[BEEF-vdW] NiSiO3 (space group C2/c): magnetic moment = 0.40 μB/atom
[BLYP] (10-10) Cs2LiCrBr6 surface (space group P-3m1), 12.9 Å film: magnetic moment = 0.30 μB/atom